Calculated properties

When Ga3N2As (R32) is calculated with r2SCAN+rVV10, the volume per atom is 20.4 A^3/atom.
When tetragonal Zr₂MoGe₂ (P4/mbm, #127) (using the Ti₂MoGe₂ cell parameters) is calculated with PBEsol, the bulk modulus is 281 GPa.
When trigonal AgPtB (P3̄m1, #164) (uniaxially strained by -1% along [112̄0]) is calculated with HSE06, the calculated band gap is 0.00 eV.
We ran HSE06 on Zr6PdSe2 (P-62m) (at 5 GPa) and found that its calculated band gap is 0.00 eV.
We ran PET-OMat-S+D3(BJ) (machine-learned potential) on monoclinic C₂₈H₂₀N₂O₄ (C2/c, #15) (1.5 GPa) (remark: without LO-TO splitting) and found that its highest-frequency Γ mode without LO–TO splitting is 3203 cm-1.
We ran DD-r2SCANH on triclinic C₁₀H₆Cl₂N₂S₂ (P1̄, #2) (2 GPa) and found that its calculated lowest direct band-gap energy E_dir is 4.355 eV.
When monoclinic TiAu₆Sn (C2/m, #12) ((001) plane strained biaxially by +2.25%, remaining dimensions unchanged) is calculated with r²SCAN, the density of electronic states g(E) within roughly 0.2 eV on either side of the Fermi level is 0.488 states/eV per atom, the strain energy is 15.07 meV per atom and the average in-plane stress (tensile positive) is 5.617 GPa.
We ran PBEsol on tetragonal Ca₂VInAl₂S₈ (P4̄2m, #111) and found that its bulk modulus is 41 GPa.
We ran PBEsol+DMFT on hexagonal CuCoGe (P6̄2m, #189) and found that its calculated band gap is 0.00 eV.
We ran LDA on PtP (R-3m) and found that its density of electronic states g(E) within roughly 0.2 eV on either side of the Fermi level is 0.512 states/eV per atom and its ⟨v_F⟩ is 6.395 10⁵ m/s.
We ran PBEsol on W2Cu5Pt7Pd2 (I-42m) and found that its heat of formation is -0.12 eV/atom.
When Al2SbP (I-42d) (at 1 GPa) is calculated with PBEsol, the median ħω of optical transitions is 3.934 eV.
We ran r²SCAN on cubic Ru₂FeAl (Fm3̄m, #225) (tetrahedral spin order) and found that its calculated band gap is 0.00 eV.
When tetragonal Sc₅AgSe₈ (I4̄, #82) is calculated with PET-MAD-S 1.6 (machine-learned potential), the heat of formation is -1.71 eV/atom.
When cubic carbon bisulfide (Pa3̄, #205) is calculated with LDA, the volume per atom is 22.7 A^3/atom.
When triclinic C₃₀H₁₆N₉ (P1̄, #2) (1 GPa) is calculated with BEEF-vdW, the largest single-site spin moment (m_max) is 0.085 μB.